Calculated properties

* tetragonal ordered Mg<sub>0.5</sub>Cd<sub>0.5</sub>F<sub>2</sub> (space group P4/mmm): HSE06@PBE calculated band gap 6.0 eV
* rhombohedral ordered Ga<sub>0.75</sub>Al<sub>0.25</sub>As (11-20) (space group R3m), 10.0 Å slab: HSE06+D3(BJ)-ATM calculated band gap 1.3 eV; vs measured: Ga0.75Al0.25As (alloy, F-43m): band gap = 1.81 eV (film, 300 K, direct, reflectivity)
* orthorhombic In<sub>2</sub>GaTe<sub>3</sub> (100) (space group Immm), 8.7 Å slab: PW91 calculated band gap 0.0 eV
* HfZrTiGeO8 (space group P222): PBEsol+U calculated band gap 3.1 eV
* CuAl2S4 (space group R3m), sheet, 2 layers: PBE+D3(BJ) calculated band gap 0.0 eV
* orthorhombic TiGeO<sub>4</sub> (space group Cmmm): PBE+U calculated band gap 1.5 eV
* alpha-cristobalite-like CO<sub>2</sub> (100), 8.0 Å slab: PBE0@PBE calculated band gap 7.3 eV
* AgTcO4 (space group I41/a): WC calculated band gap 1.1 eV
* tetragonal YAgTe<sub>2</sub> (100) (space group P-42<sub>1</sub>m), 10.4 Å slab: DFT-PBEsol calculated band gap 0.5 eV
* Cs2Se3 (space group Cmc21), (100) surface, 8.1 Å film: PBE0@PBE calculated band gap 2.7 eV
* monoclinic Pt<sub>2</sub>Pd<sub>6</sub>SiGe<sub>7</sub> (space group Cm): DFT-PBE calculated band gap 0.0 eV
* cubic Fe<sub>3</sub>HgC (space group Pm-3m): DFT-PBE calculated band gap 0.0 eV